Calculated properties

LiNbO3 [R3c], LiNbO3-type structure, in uniaxial strain normal to (10-10), lateral lattice held / r2SCAN / in-plane normal stress (along [-12-10], at the highest stress, positive in tension) 3.05 GPa / in-plane normal stress (perpendicular to [-12-10] in the plane, at the highest stress, positive in tension) 2.95 GPa